{"compound": "BaSe4Tb2", "space_group": "Pnma, No. 62", "method": "r2SCAN", "volumetric mass density [g cm⁻³]": 6.24, "decomposition energy ΔE_d (compound minus competing phases) [meV per atom]": -61}